Simulation summary

PtSnSe in Pbca
functional: r²SCAN+rVV10
total magnetic moment per atom: 0.00 μ_B/atom